1. non-crystalline In-Zn oxide of metal composition In:Zn = 2:1, O atom (bonded to 2 In and 1 Zn; 3.43 Å from the defect) at an O vacancy holding one H (charge -1; as H on metal; the missing O was bonded to 3 In and 1 Zn; nearest metals In at 1.8 Å, In at 2.3 Å, Zn at 2.7 Å, In at 3.7 Å and In at 3.8 Å): DFT-r2SCAN (remark: not checked against measurements; a learned potential made the glass; it may ionize in a larger cell; metals trap two of the electrons, and in HSE06 such forms are almost never as stable as charge +1; without the cell's charged background, about 0.2 eV higher per unit of positive charge; with the core hole its sign may differ) initial-state ΔBE(O 1s) vs. the O mean in the defect-free film -0.16 eV, defect-induced initial-state shift in the O 1s binding energy of the same atom 0.12 eV
2. amorphous indium gallium zinc oxide with an atomic ratio of In:Ga:Zn = 1:2:1, O atom (neighbours Ga at 1.82 Å (which has 4 O), Ga at 1.88 Å (4 O), Zn at 2.03 Å (5 O); 3.13 Å from the defect) at an O vacancy (charge 0; the missing O was bonded to 2 Ga and 1 Zn; nearest metals Ga at 1.6 Å, Ga at 1.9 Å, Zn at 2.6 Å, Ga at 3.0 Å and Ga at 3.1 Å): DFT-r2SCAN (remark: not checked against measurements; a learned potential made the glass; with the core hole its sign may differ) initial-state ΔBE(O 1s) vs. the O mean in the defect-free film 0.14 eV, defect-induced initial-state shift in the O 1s binding energy of the same atom -0.45 eV
3. amorphous Ga-Zn oxide (Ga:Zn = 1:2), O atom (bonded to 2 Ga and 1 Zn; 2.72 Å from the defect) at an O vacancy with one H 2.1 Å away (charge +1; as H on metal; the missing O was bonded to 3 Ga; the metals nearest to the vacant site are Ga at 1.9 Å, Ga at 2.2 Å, Ga at 2.4 Å, Zn at 2.6 Å and Zn at 2.7 Å): DFT-r2SCAN (remark: not checked against measurements; a learned potential made the glass; without the cell's charged background, about 0.2 eV higher per unit of positive charge; with the core hole its sign may differ) initial-state ΔBE(O 1s) vs. the O mean in the defect-free film -0.05 eV, defect-induced initial-state shift in the O 1s binding energy of the same atom -0.15 eV
4. amorphous In-Ga oxide (In:Ga = 1:1), O atom (bonded to 2 In and 1 Ga; 3.82 Å from the defect) at interstitial H (charge -1; as a hydroxyl; nearest metals Ga at 2.4 Å, In at 2.7 Å, In at 2.8 Å, Ga at 3.0 Å and Ga at 3.1 Å): DFT-r2SCAN (remark: not checked against measurements; a learned potential made the glass; it may ionize in a larger cell; metals trap two of the electrons, and in HSE06 such forms are almost never as stable as charge +1; without the cell's charged background, about 0.2 eV higher per unit of positive charge; with the core hole its sign may differ) initial-state ΔBE(O 1s) vs. the O mean in the defect-free film -0.27 eV, defect-induced initial-state shift in the O 1s binding energy of the same atom -0.22 eV